SnSi5C2Ge4 (Cm), +1.6% uniaxial deformation along [100] by DFT (PBE) => lattice constant a 16.62 Å, lattice constant b 3.725 Å, lattice constant c 7.508 Å, density 4.213 g/cm³, mean distance to the nearest neighbour 2.154 Å, shortest distance from C to its first shell of neighbours 1.916 Å